crystal, space group, method, result
Pt2Ag3, Pm, DFT (r2SCAN), worst-axis ρ0λ 19.0 ×10⁻¹⁶ Ω m²
C9H15N9OZn, No. 9, r2SCAN+rVV10, electron band mass 13.00 m_e
AsBaLi, No. 187, r2SCAN+rVV10, "m*_DOS (electrons) 0.29 m_e; effective density of states at the conduction band edge at 300 K 4e+18 cm^-3; energy offset of the second conduction band from the first 1.62 eV; hole effective mass mp* 0.28 m_e; m*_DOS,h 0.57 m_e; valence band effective density of states Nv at 300 K 1.1e+19 cm^-3"
Ca6PdIn5, Immm, DFT (r2SCAN), N_3d(EF) of Ca in states/(eV·Ca atom) 0.37; N_4d(EF) of Pd in states/(eV·Pd atom) 0.22; N_5s(EF) of In in states/(eV·In atom) 0.054; N_5p(EF) of In in states/(eV·In atom) 0.61
α-BaCr2O7, -, r2SCAN + spin-orbit coupling, spin splitting of the valence band 0.00 meV; coefficient α of the SOC-induced valence-band spin splitting 0.00 eV Å; spin-splitting energy ΔE (CB) 0.00 meV; CB spin-splitting coefficient α 0.00 eV Å
NiPdTaTi, No. 99, DFT (r2SCAN), formation enthalpy -0.4 eV per atom
CuIn3La12, No. 123, DFT (r2SCAN), unscreened plasma frequency 2.79 eV; √⟨v_F²⟩ 2.89 ×10⁵ m/s; ρλ 20.5 ×10⁻¹⁶ Ω m²; plasma frequency along the direction where it is lowest 2.45 eV; largest principal plasma frequency 2.95 eV; product of bulk resistivity and mean free path (ρ0λ) along the optimal axis 18.4 ×10⁻¹⁶ Ω m²
CrZnAl2, I-4m2, DFT (r2SCAN), mean atoms-in-molecules (AIM) charge on Cr 0.00 e; mean atoms-in-molecules (AIM) charge on Zn -0.81 e; mean atoms-in-molecules (AIM) charge on Al 0.40 e
CaPt2Zn5, Immm, DFT (r2SCAN), formation enthalpy -0.5 eV per atom
KScP2Se7, C2, r2SCAN+rVV10, mn* at 2° to the bc-plane normal 0.33 m_e; effective mass of electrons along the crystallographic b axis 0.50 m_e; electron m* at 2° relative to the c axis 2.7 m_e
BiMn4Se8, No. 166, r2SCAN+rVV10, N_6s(EF) of Bi in states/(eV·Bi atom) 0.018; N_6p(EF) of Bi in states/(eV·Bi atom) 0.072; N_3d(EF) of Mn in states/(eV·Mn atom) 0.26; N_4p(EF) of Se in states/(eV·Se atom) 0.33
Br3OSc2, No. 12, r2SCAN+rVV10, scandium 3d occupation number per atom 1.5; barycentre of the filled part of the Sc 3d band referenced to the valence band edge Ev -4.14 eV; oxygen 2p occupation number per atom 4.9; barycentre of the filled part of the O 2p band referenced to the valence band edge Ev -6.17 eV; bromine 4p occupation number per atom 5.4; barycentre of the filled part of the Br 4p band referenced to the valence band edge Ev -4.46 eV
Cs3RbS8W2, No. 164, r2SCAN+rVV10, Vzz at the Rb nucleus -4.18 ×10²¹ V/m²; EFG asymmetry (Rb) 0.00; Rb quadrupolar coupling constant CQ (absolute value) 13.5 MHz; frequency of the uppermost Rb NQR line 6.75 MHz; Vzz at the W nucleus -4.57 ×10²¹ V/m²; EFG asymmetry (W) 0.00
TaCo4Ir, F-43m, DFT (r2SCAN), ε1 at 633 nm 0.95; imaginary relative permittivity (2nk) at 633 nm 21
LiSrScF6, P-31c, r2SCAN shifted to the HSE06 gap, zero-frequency electronic refractive index 1.44; clamped-ion dielectric permittivity ε(∞) 2.06; real part of the complex refractive index at 589 nm 1.44; birefringence in the long-wavelength limit 0.004; optical birefringence at 589 nm 0.004; νd 95
LuNi4B, P6/mmm, DFT (r2SCAN), lutetium 5d occupation number per atom 2.3; DOS-weighted average of E − EF over occupied Lu 5d states -3.16 eV; lutetium 4f occupation number per atom 14; DOS-weighted average of E − EF over occupied Lu 4f states -4.60 eV; nickel 3d occupation number per atom 8.8; DOS-weighted average of E − EF over occupied Ni 3d states -2.20 eV
Ac2O4, No. 12, DFT (r2SCAN), E_above_hull 0.0 meV atom⁻¹; crystal binding energy relative to isolated atoms 6.16 eV per atom; D_calc 8.32 g cm⁻³; ΔEf with SOC -3.082 eV per atom
Rb2MnO4, Pnma, r2SCAN+U, average Bader volume of Rb 25.2 Å3; average Bader volume of Mn 7.3 Å3; average Bader volume of O 17.7 Å3
Bi12CoO20, No. 197, r2SCAN+U, "m*_DOS (electrons) 2.8 m_e; effective density of states at the conduction band edge at 300 K 1.2e+20 cm^-3; gap to the next-higher conduction band in the same spin channel 0.00 eV; energy separation to the opposite-spin conduction band minimum 1.30 eV; hole effective mass mp* 1.4 m_e; m*_DOS,h 1.7 m_e"
In5MgPt3, No. 15, DFT (r2SCAN), N_5d(EF) of Pt in states/(eV·Pt atom) 0.23; N_5s(EF) of In in states/(eV·In atom) 0.079; N_5p(EF) of In in states/(eV·In atom) 0.45
CrFe2Ir9, P4/mmm, DFT (r2SCAN), N_3d(EF) of Cr in states/(eV·Cr atom) 0.83; N_3d(EF) of Fe in states/(eV·Fe atom) 0.64; N_5d(EF) of Ir in states/(eV·Ir atom) 0.79
H3NaS, No. 26, r2SCAN+rVV10, c-axis hole effective mass 0.96 m_e; hole effective mass along [100] 1.1 m_e
Ni2RhW, No. 119, DFT (r2SCAN), reflectance (λ = 450 nm) 63 %; reflectance (λ = 550 nm) 59 %; reflectance (λ = 633 nm) 60 %; reflectance (λ = 650 nm) 60 %
F6Na2Pt, No. 150, DFT (r2SCAN), volume per atom 14 Å^3/atom